DFT results

HSEsol run on AlB2-type TaB2 (space group P6/mmm) finished: lattice constant a = 3.081 Å, lattice constant c = 3.263 Å [measured: a = 3.088, c = 3.226 Å (hexagonal)]